First-principles data

Q: What does RPBE give for a (111)-oriented Al$_2$AuTc surface [P4/mmm, no. 123] (remark: on (111), nearest to Al and Tc)?
A: The RPBE activation energy for N$_2$* dissociation is 2.66 eV, the DFT-RPBE N$_2$ dissociation barrier starting from the gas-phase molecule is 1.95 eV and the N$_2$ dissociation TS energy (RPBE) is 1.95 eV.

Q: What does RPBE give for EuCo2P2(001) [I4/mmm]?
A: The RPBE activation energy for N$_2$* dissociation is 1.86 eV, the DFT-RPBE N$_2$ dissociation barrier starting from the gas-phase molecule is 1.60 eV, the dissociative chemisorption energy of N$_2$ with fragments on neighbouring sites at the RPBE level is -1.94 eV, the N$_2$ dissociation TS energy (RPBE) is 1.60 eV and the RPBE molecular adsorption energy of N$_2$ is -0.26 eV.